Formula; Functional; Remark; Result
Tc/Pt/Pd(111) surface (one Tc layer) with adsorbed oxygen; PET-MAD (a learned potential); -; "O chemisorption energy at 1/4 ML -4.74 eV; E_ads(O) from 1/4 to 1/2 ML -4.34 eV; E_ads(O) from 1/2 to 1 ML -3.86 eV; out-of-plane O vibration frequency at 1/4 monolayer 502 cm⁻¹"
O* on the Ni monolayer of Ni/Zn/Pd(111) with -4% applied strain; PET-MAD (a learned potential); -; "O chemisorption energy at 1/4 ML -3.81 eV; E_ads(O) from 1/4 to 1/2 ML -3.02 eV; E_ads(O) from 1/2 to 1 ML -1.47 eV; out-of-plane O vibration frequency at 1/4 monolayer 472 cm⁻¹"
oxygen on a monolayer of Ni on Cu(111) at -2% strain; the mean of r2SCAN and BEEF-vdW; -; "O chemisorption energy at 1/4 ML -2.53 eV; E_ads(O) from 1/4 to 1/2 ML -1.51 eV; E_ads(O) from 1/2 to 1 ML 0.0674 eV; out-of-plane O vibration frequency at 1/4 monolayer 504 cm⁻¹; energy to exchange the top two layers with adsorbed oxygen 0.33 eV/atom"
O on 2 ML Au/Nb(110) under +2% strain; PET-MAD (a learned potential); -; "O chemisorption energy at 1/4 ML -1.08 eV; E_ads(O) from 1/4 to 1/2 ML -0.684 eV; E_ads(O) from 1/2 to 1 ML 1.29 eV; out-of-plane O vibration frequency at 1/4 monolayer 231 cm⁻¹"
O on Ir(111) under +2% strain; HSE06 (our DFT code); -; "O chemisorption energy at 1/4 ML -1.33 eV; ΔWF at 1/4 ML coverage 0.42 eV"
Pt/Ag/Pd(111) surface (one Pt layer) with adsorbed oxygen; BEEF-vdW (Quantum ESPRESSO); -; "O chemisorption energy at 1/4 ML -0.906 eV; E_ads(O) from 1/4 to 1/2 ML -0.119 eV; E_ads(O) from 1/2 to 1 ML 1.04 eV; ΔWF at 1/4 ML coverage -0.07 eV"
O* on the Ru monolayer of Ru/Os/Pd(111) with +4% applied strain; the mean of r2SCAN and BEEF-vdW; -; "O chemisorption energy at 1/4 ML -3.10 eV; E_ads(O) from 1/4 to 1/2 ML -2.41 eV; E_ads(O) from 1/2 to 1 ML -2.05 eV; ΔWF at 1/4 ML coverage 0.44 eV; out-of-plane O vibration frequency at 1/4 monolayer 428 cm⁻¹; energy to exchange the top two layers with adsorbed oxygen 0.12 eV/atom"
-4.5%-strained Al(1 ML)/Ti(0001) surface with adsorbed oxygen; the mean of r2SCAN and BEEF-vdW; -; "O chemisorption energy at 1/4 ML -4.46 eV; E_ads(O) from 1/4 to 1/2 ML -4.68 eV; E_ads(O) from 1/2 to 1 ML -5.24 eV; ΔWF at 1/4 ML coverage -0.06 eV; out-of-plane O vibration frequency at 1/4 monolayer 375 cm⁻¹; energy to exchange the top two layers with adsorbed oxygen -0.31 eV/atom"
oxygen on a monolayer of Tc on Co on Ru(0001); PET-MAD (a learned potential); -; "O chemisorption energy at 1/4 ML -4.50 eV; E_ads(O) from 1/4 to 1/2 ML -4.23 eV; E_ads(O) from 1/2 to 1 ML -3.96 eV; out-of-plane O vibration frequency at 1/4 monolayer 511 cm⁻¹"
O adsorbed on monolayer Nb on Mo(110); the mean of r2SCAN and BEEF-vdW; -; "O chemisorption energy at 1/4 ML -4.79 eV; E_ads(O) from 1/4 to 1/2 ML -4.30 eV; E_ads(O) from 1/2 to 1 ML -3.48 eV; ΔWF at 1/4 ML coverage -0.047 eV; out-of-plane O vibration frequency at 1/4 monolayer 497 cm⁻¹; energy to exchange the top two layers with adsorbed oxygen 0.35 eV/atom"
O/Co/Ni/Co(0001) at +1% strain; the mean of r2SCAN and BEEF-vdW; -; "O chemisorption energy at 1/4 ML -2.77 eV; E_ads(O) from 1/4 to 1/2 ML -1.75 eV; E_ads(O) from 1/2 to 1 ML -1.17 eV; ΔWF at 1/4 ML coverage 0.49 eV; out-of-plane O vibration frequency at 1/4 monolayer 477 cm⁻¹; energy to exchange the top two layers with adsorbed oxygen 0.11 eV/atom"
oxygen on Ni(111) at +1.5% strain; PET-MAD (a learned potential); -; "O chemisorption energy at 1/4 ML -3.66 eV; E_ads(O) from 1/4 to 1/2 ML -2.76 eV; E_ads(O) from 1/2 to 1 ML -1.07 eV; out-of-plane O vibration frequency at 1/4 monolayer 526 cm⁻¹"
oxygen on a monolayer of Re on Ir on Pd(111) at -4% strain; PET-MAD (a learned potential, free layers: 4, layers: 7); -; "O chemisorption energy at 1/4 ML -3.82 eV; E_ads(O) from 1/4 to 1/2 ML -3.90 eV; E_ads(O) from 1/2 to 1 ML -3.59 eV; out-of-plane O vibration frequency at 1/4 monolayer 545 cm⁻¹"
O on Cu(111) under +6% strain; HSE06 (our DFT code); -; "O chemisorption energy at 1/4 ML -1.27 eV; E_ads(O) from 1/4 to 1/2 ML -0.32 eV; E_ads(O) from 1/2 to 1 ML 1.25 eV; ΔWF at 1/4 ML coverage 0.93 eV"
oxygen on a monolayer of Fe on Rh on Ir(111) at +1% strain; r2SCAN (our DFT code); -; "O chemisorption energy at 1/4 ML -4.16 eV; E_ads(O) from 1/4 to 1/2 ML -2.98 eV; E_ads(O) from 1/2 to 1 ML -2.00 eV; ΔWF at 1/4 ML coverage 0.32 eV"
oxygen on a monolayer of Al on Nb(110) at +0.8% strain; PET-MAD (a learned potential); -; "O chemisorption energy at 1/4 ML -5.45 eV; E_ads(O) from 1/4 to 1/2 ML -5.59 eV; E_ads(O) from 1/2 to 1 ML -5.98 eV; out-of-plane O vibration frequency at 1/4 monolayer 326 cm⁻¹"
+2.5%-strained Li(1 ML)/Au(111) surface with adsorbed oxygen; PET-MAD (a learned potential); -; "O chemisorption energy at 1/4 ML -4.52 eV; E_ads(O) from 1/4 to 1/2 ML -3.24 eV; E_ads(O) from 1/2 to 1 ML -2.01 eV; out-of-plane O vibration frequency at 1/4 monolayer 292 cm⁻¹"
O-covered Pd(111); HSE06 (our DFT code, free layers: 2, k points: 12, layers: 4); -; "O chemisorption energy at 1/4 ML -1.34 eV; E_ads(O) from 1/4 to 1/2 ML -0.471 eV; E_ads(O) from 1/2 to 1 ML 1.30 eV; ΔWF at 1/4 ML coverage 0.66 eV"
oxygen on a monolayer of Be on Ni on Be(0001); PET-MAD (a learned potential); -; "O chemisorption energy at 1/4 ML -5.01 eV; E_ads(O) from 1/4 to 1/2 ML -4.82 eV; E_ads(O) from 1/2 to 1 ML -2.57 eV; out-of-plane O vibration frequency at 1/4 monolayer 503 cm⁻¹"
O on Be(0001) under -0.8% strain; the mean of r2SCAN and BEEF-vdW; the structure didn't stay intact; "O chemisorption energy at 1/4 ML -3.88 eV; E_ads(O) from 1/4 to 1/2 ML -3.59 eV; E_ads(O) from 1/2 to 1 ML -1.12 eV; out-of-plane O vibration frequency at 1/4 monolayer 500 cm⁻¹; energy to exchange the top two layers with adsorbed oxygen 0.00 eV/atom"
oxygen on a monolayer of Pt on Ir(111); HSE06 (our DFT code); -; "O chemisorption energy at 1/4 ML -0.638 eV; E_ads(O) from 1/4 to 1/2 ML -0.0615 eV; E_ads(O) from 1/2 to 1 ML 1.28 eV; ΔWF at 1/4 ML coverage 0.57 eV"
O on Fe(110) under +4% strain; r2SCAN (VASP); -; "O chemisorption energy at 1/4 ML -3.64 eV; E_ads(O) from 1/4 to 1/2 ML -2.65 eV; E_ads(O) from 1/2 to 1 ML -1.54 eV; ΔWF at 1/4 ML coverage 0.50 eV; out-of-plane O vibration frequency at 1/4 monolayer 473 cm⁻¹"
O/Pt/Cu/Pt(111) at -1% strain; r2SCAN (our DFT code, four layers); -; "O chemisorption energy at 1/4 ML -0.80 eV; E_ads(O) from 1/4 to 1/2 ML -0.217 eV"
oxygen on a monolayer of Be on Co on Be(0001) at +4% strain; r2SCAN (VASP, free layers: 2, k points: 12, layers: 4); -; "O chemisorption energy at 1/4 ML -4.44 eV; E_ads(O) from 1/4 to 1/2 ML -4.52 eV; E_ads(O) from 1/2 to 1 ML -3.42 eV; out-of-plane O vibration frequency at 1/4 monolayer 475 cm⁻¹"